Simulation summary

Li3MoO3F3 (R3), +2% biaxial strain in the (0001) plane, other dimensions held
functional: r2SCAN
remark: without LO-TO splitting
top optical phonon: 927 cm⁻¹

ordered Mg0.8Zn0.2O (I4/mmm)
functional: HSE06
calculated smallest direct gap: 5.487 eV